Calculated properties

| formula | case | functional | result |
|---|---|---|---|
| antipolar orthorhombic (Pbca) Hf0.5Zr0.5O2 with Sc on 6.25% of the cation sites and compensating vacancies on 1.56% of the O sites | clamped to the polar phase's (001) plane at -3% biaxial strain, in its own lowest orientation, one quasi-random Hf15Zr15Sc2O63 cell | r2SCAN+rVV10 | mean q$_{B}$(Sc) 2.11 e; mean q$_{B}$(Hf) 2.72 e; mean q$_{B}$(Zr) 2.68 e; mean q$_{B}$(O) -1.35 e |
| polar orthorhombic (Pca21) HfO2 with Sc on 6.25% of the cation sites and compensating vacancies on 1.56% of the O sites | (001) film at +3% biaxial strain, one quasi-random Hf30Sc2O63 cell | r2SCAN+rVV10 | mean q$_{B}$(Sc) 2.12 e; mean q$_{B}$(Hf) 2.73 e; mean q$_{B}$(O) -1.37 e |